First-principles data

crystal  space group  system  theory  remark  result
W3Zn2CdIn6  Fmmm  -  PET-OMAD-S (machine-learned potential)  -  formation enthalpy 0.42 eV/atom
Pb$_2$ScLiO$_6$  #146  -  MS0  -  effective mass of electrons 0.42 m_e
ordered Si$_{0.5}$Ge$_{0.5}$  #4  -2% uniaxial strain along [100]  r²SCAN  -  lowest optical phonon frequency at Γ (imaginary shown as negative) 74.48 1/cm; one-third of the trace of the high-frequency dielectric tensor 21.36; mean long-wavelength refractive index 4.621
CaAl2C2  P-3m1  -  r²SCAN  without LO-TO splitting  ω$_{max}$(Γ) 598 1/cm
monoclinic cobalt diarsenide  -  -0.5% uniaxial strain along [010]  r²SCAN  without LO-TO splitting  ω$_{max}$(Γ) 326 1/cm
InGa4P2As3  R3m  -  GFN1-xTB (tight binding)  -  K$_0$ 64 GPa
PtPdRu$_2$O$_8$  #71  -  MS0  -  formation enthalpy -0.90 eV/atom
Bi$_2$In$_2$Te$_5$  #164  -  HSE06+D3(BJ)  -  calculated energy band gap 0.00 eV
Al$_3$B$_4$N$_7$  #160  -  PET-OMat-S (machine-learned potential)  without LO-TO splitting  ω$_{max}$(Γ) 1182 1/cm
AgZrHfMg  #99  -  GGA-PBEsol  -  density of states N(E) averaged over approximately E$_F$ ± 0.2 eV 0.548 states/eV per atom; ⟨v$_F$⟩ 4.053 10⁵ m/s; G$_{Hill}$ 40.35 GPa; VRH Young's modulus 104.1 GPa; C$_{11}$ 138.7 GPa; C$_{12}$ 33.19 GPa
K$_2$S$_2$O$_5$  #11  -2.25% biaxial strain in the (001) plane, other dimensions held  SCAN0  -  calculated direct gap E$_g$,dir 5.997 eV
Y2AgGe  Amm2  on the lattice of Y2AgSi  HSE03  -  density of states N(E) averaged over approximately E$_F$ ± 0.2 eV 0.531 states/eV per atom; ⟨v$_F$⟩ 3.167 10⁵ m/s
Rh$_2$Re  #63  at 7.5 GPa  PET-OMat-S (machine-learned potential)  -  lowest optical phonon frequency at Γ (imaginary shown as negative) 94.80 1/cm
Pd$_3$Mo  #194  -  vdW-DF-C09  -  density of states N(E) averaged over approximately E$_F$ ± 0.2 eV 0.942 states/eV per atom
CuAg$_2$AsS$_4$  #121  -  GGA-PBEsol  without LO-TO splitting  ω$_{max}$(Γ) 339 1/cm
CuMn$_2$Si  #123  -  GGA-PBEsol  -  V/N 11.6 A^3/atom